Simulation summary

GdCo2SiC [Cmcm] by r2SCAN meta-GGA => absolute value of eQV_zz/h at the cobalt nucleus 43.6 MHz, highest NQR transition frequency for Co 9.29 MHz, principal EFG component V_zz at the Si site 2.25 ×10²¹ V/m², quadrupole asymmetry parameter for silicon 0.19, principal EFG component V_zz at the C site -2.90 ×10²¹ V/m², quadrupole asymmetry parameter for carbon 0.48
NiAuS2 [R-3m] by r2SCAN meta-GGA => absolute value of eQV_zz/h at the sulfur nucleus 2.66 MHz, highest NQR transition frequency for S 1.33 MHz